First-principles data

| formula | space group | case | theory | remark | surface energy [J/m2] |
|---|---|---|---|---|---|
| PdLaP(10-12) slab | P6_3/mmc | - | DFT-r2SCAN | - | 1.03 |
| Heusler InPd2Lu(111) slab | - | - | DFT-r2SCAN | - | 1.46 |
| AlLaSi3(101) slab | I4mm | - | DFT-r2SCAN | - | 0.76 |
| Ag11Sb(0001) slab | R-3m | - | DFT-r2SCAN | - | 0.53 |
| Pd3YSe4(310) slab | Pm-3n | - | r2SCAN+rVV10 | - | 0.84 |
| TaOI2(100) slab | C2/m | - | r2SCAN+rVV10 | - | 0.13 |
| PdAcP(0001) slab | P6_3/mmc | - | DFT-r2SCAN | - | 1.38 |
| α-LiAlO2 | R-3m | (10-17) surface | DFT-r2SCAN | - | 1.25 |
| K2BaTe2 | Pnma | (100) surface | r2SCAN+rVV10 | - | 0.35 |
| TaKN2(100) slab | I-42d | alternative termination | r2SCAN+rVV10 | may be polar | 2.29 |
| Rh3Ca4H12(110) slab | Im-3m | - | r2SCAN+rVV10 | - | 1.05 |
| Pd2HoSi2(103) slab | I4/mmm | - | DFT-r2SCAN | - | 1.39 |
| Bi2PbPd4P(001) slab | Imm2 | - | DFT-r2SCAN | - | 0.59 |
| V2CN | P63/mmc | (10-10) surface | r2SCAN+rVV10 | - | 3.23 |
| YMgGa | P-62m | (0001) surface | DFT-PBE | - | 1.27 |
| LuSc3N4 | R-3m | (01-18) surface | DFT-r2SCAN | - | 1.32 |